Crystal  Space group  Functional  Result
Ag5AuZn4  C2/m  DFT-r2SCAN  n(Ag 4d) per atom summed over filled states 9.9; mean energy of the filled silver 4d states measured from the Fermi level -4.85 eV; n(Au 5d) per atom summed over filled states 9.8; mean energy of the filled gold 5d states measured from the Fermi level -5.11 eV; n(Zn 3d) per atom summed over filled states 10; mean energy of the filled zinc 3d states measured from the Fermi level -7.81 eV
CuCmOTe  No. 129  DFT-r2SCAN  n(Cu 3d) per atom summed over filled states 9.8; centre of gravity of the occupied Cu 3d states with respect to the top of the valence band -2.53 eV; Cm 6d electron count per atom (filled states) 1.4; mean energy of filled Cm 6d states referenced to the top of the valence band -4.63 eV; Cm 5f electron count per atom (filled states) 7.1; mean energy of filled Cm 5f states referenced to the top of the valence band -3.14 eV
PbN2S2  P212121  r²SCAN+rVV10  n(S 3p) per atom summed over filled states 3.4; centre of gravity of the occupied S 3p states with respect to the top of the valence band -3.72 eV
K2Pr4O2Cl9  P21/m  r²SCAN+rVV10  n(K 3p) per atom summed over filled states 5.9; centre of gravity of the occupied K 3p states with respect to the top of the valence band -15.92 eV; n(Pr 5d) per atom summed over filled states 1.4; centre of gravity of the occupied Pr 5d states with respect to the top of the valence band -5.99 eV; n(O 2p) per atom summed over filled states 4.8; centre of gravity of the occupied O 2p states with respect to the top of the valence band -5.80 eV